r2SCAN+U+rVV10 predicts that LiMn₃Cl₈ (C2/m) has a volume of 22.0 Å³/atom. r²SCAN predicts that La₂Pd₄Zn₃Al (P-4m2) has a unscreened plasma energy of free electrons of 4.17 eV, a least unscreened plasma energy over polarisations of 3.19 eV, a lowest plasmon of 11.31 eV, a plasmonic quality −ε1/ε2 at 633 nm of 0.48, a sunlight absorbed by an opaque piece of 34 % and a daylight through a 10 nm film of 33 %. r²SCAN predicts that Ta₆V₃Fe₃C₂ (Imm2) has an electrons per atom (filled shells, Ta 5d) of 4.0, a band centre from the Fermi level (filled shells, Ta 5d) of -2.65 eV, an electrons per atom (filled shells, V 3d) of 3.9, a band centre from the Fermi level (filled shells, V 3d) of -1.75 eV, an electrons per atom (filled shells, Fe 3d) of 6.7 and a band centre from the Fermi level (filled shells, Fe 3d) of -2.57 eV. r²SCAN predicts that Ba₂InGe₂ (P4/mbm) has a mean Bader basin volume (Ba) of 28.8 Å³, a mean Bader basin volume (In) of 35.4 Å³ and a mean Bader basin volume (Ge) of 31.1 Å³. r2SCAN shifted to the HSE06 gap gives pyrochlore gadolinium stannate a refractive index at long wavelengths of 1.98, an electronic permittivity of 3.92, a refractive index at 589 nm of 2.01, a Abbe number of 40, an onset of direct absorption at 1 per μm of 5.06 eV and a calculated onset above band gap of 0.53 eV. r²SCAN predicts that RbNpF₆ (R-3) has a sizes of spin moments (with spin-orbit coupling, Np) of 1.65 μB and a net spin moment (with spin-orbit coupling) of 1.88 μB per formula unit. HSE06 gives Fe₂AsP₃ (Pm) a calculated band gap of 1.32 eV. r2SCAN+rVV10 predicts that KTlAl₂Cl₈ (R-3) has a nearest neighbours (Al–Cl) of 2.14 Å, a nearest neighbours (K–Cl) of 3.16 Å and a nearest neighbours (Tl–Cl) of 3.38 Å. r2SCAN+U shifted to the HSE06 gap gives KNiPaO4 (Imma) a refractive index at 589 nm (along a) of 1.88, a refractive index at 589 nm (along b) of 2.00 and a refractive index at 589 nm (along c) of 1.98. r²SCAN predicts that Cu2Se3S (Pm) has a states at the Fermi level per eV per atom of its element (Cu 3d) of 0.38, a states at the Fermi level per eV per atom of its element (Se 4p) of 0.49 and a states at the Fermi level per eV per atom of its element (S 3p) of 0.41. r²SCAN predicts that MgTi₂MnRh₂Al₂ (P-4m2) (remark: metallic, and in good metals electrons carry most of the heat) has a bulk over shear modulus of 2.21, a longitudinal sound speed of 6.12 km/s, a transverse sound speed of 3.25 km/s, a mean sound speed of 3.63 km/s, a Debye temperature of 440 K and a minimum lattice thermal conductivity of 1.2 W/(m K). r²SCAN predicts that NiPo (P63/mmc) has an elastic constant (C11) of 144 GPa, an elastic constant (C12) of 81.7 GPa, an elastic constant (C13) of 69.8 GPa, an elastic constant (C33) of 133 GPa and an elastic constant (C44) of 34.0 GPa. r²SCAN gives VNi12Sn3 (P4/mmm) a unscreened plasma energy of free electrons of 1.97 eV, a least unscreened plasma energy over polarisations of 1.43 eV, a lowest plasmon of 16.21 eV, a plasmonic quality −ε1/ε2 at 633 nm of 0.44, a sunlight absorbed by an opaque piece of 34 % and a daylight through a 10 nm film of 20 %. r²SCAN predicts that Hf₃MoB₄ (Pm) has a nearest neighbours (B–B) of 1.86 Å, a nearest neighbours (Mo–B) of 2.37 Å and a nearest neighbours (Hf–B) of 2.44 Å. r²SCAN gives PdPt₄Zn₅ (P4/mmm) a resistivity times mean free path along worst axis of 12.9 ×10⁻¹⁶ Ω m². r²SCAN predicts that Ca₂AuSn (P4/mmm) has a permittivity at 633 nm (ε1) of -9.7 and a permittivity at 633 nm (ε2) of 9.6. r²SCAN gives Ta₆Nb₅Pt (Immm) a mean Bader charge (Ta) of 0.21 e, a mean Bader charge (Nb) of 0.13 e and a mean Bader charge (Pt) of -1.92 e. r²SCAN predicts that SrNi2As2 (I4/mmm) has a unscreened plasma energy of free electrons of 4.50 eV, a least unscreened plasma energy over polarisations of 3.23 eV, a lowest plasmon of 15.60 eV, a plasmonic quality −ε1/ε2 at 633 nm of 0.20, a sunlight absorbed by an opaque piece of 43 % and a daylight through a 10 nm film of 48 %. r²SCAN predicts that Sr5O(AsO4)3 (P63/m) has an electron density of states mass of 12 m_e, an effective density of conduction states at 300 K of 1.1e+21 per cm³, a distance to the next conduction band of its spin of 2.86 eV, a hole mass of 6.2 m_e, a hole density of states mass of 10 m_e and an effective density of valence states at 300 K of 8.3e+20 per cm³. r2SCAN shifted to the HSE06 gap predicts that MgB₂H₆ (P1) has a refractive index at 589 nm (at 44° from a) of 1.47, a refractive index at 589 nm (at 47° from a) of 1.48 and a refractive index at 589 nm (at 37° from c) of 1.49. r²SCAN predicts that Pd₁₅AuIn₄ (P4/mmm) has an interband ε2 (0.5 eV) of 115, an interband ε2 (0.75 eV) of 68, an interband ε2 (1 eV) of 34, an interband ε2 (1.25 eV) of 25, an interband ε2 (1.5 eV) of 22 and an interband ε2 (2 eV) of 21. r²SCAN gives PdPtAuB (R3m) an energy of formation of -0.16 eV/atom. r2SCAN+rVV10 shifted to the HSE06 gap gives C10H9NO2Se (P-1) a refractive index at 589 nm (at 32° from b) of 1.59, a refractive index at 589 nm (at 22° from a) of 2.06 and a refractive index at 589 nm (at 55° from c) of 2.15. r2SCAN+rVV10 gives RbYbGaTe₃ (Cmcm) a net moment of 0.04 μB/atom.